{"compound": "amorphous SiO2 (low density)", "system": "one CO2 molecule, at one cell's bottleneck, in a ring of 9 Si and 9 O atoms, centred 2.34 Å from the nearest atom of the undisturbed glass, closest contact C to O 2.56 Å", "method": "transition-state theory on r²SCAN+rVV10", "remark": "not checked against measurements; the glass is a bond-switching model; may hold only below about 10^4 Pa; uncertain by an order of magnitude or more; a real film may be far more permeable", "log₁₀[P/(mol m⁻¹ s⁻¹ Pa⁻¹)] (that cell, dilute gas, 25 °C)": -22.3}